Computed values

SnO2 (space group P42/mnm), slip by [001] on (010), between atomic planes 0.92 Å apart
functional: r²SCAN
remark: not checked against measurements
unstable stacking fault energy (also relaxed sideways): 2628 mJ/m²
fraction of the slip at the energy's maximum (also relaxed sideways): 0.5